| formula | space group | case | functional | remark | result | experiment |
|---|---|---|---|---|---|---|
| orthorhombic GeO4Ti | Cmmm | - | PET-OMAD-S (machine-learned potential) | - | average volume per atom 10 Å³ per atom | - |
| monoclinic CoPtNi2Si4 (cobalt platinum nickel silicide) | P21/m | - | DFT-PBE | doubtful: it includes the strain energy of another functional's geometry | formation energy from the elements -0.5 eV/atom | - |
| thortveitite-type Ge2In2O7 | C2/m | (110) face, 5.3 Å film | HSE06@PBE | - | calculated band gap 3.2 eV | bulk Ge2In2O7 (C2/m): band gap = 4.43 eV |
| FeSi-type RhSn | - | (001) face, 10.2 Å film | DFT-r2SCAN | - | N(E) within ~0.2 eV of E_F 0.492 states/eV per atom | - |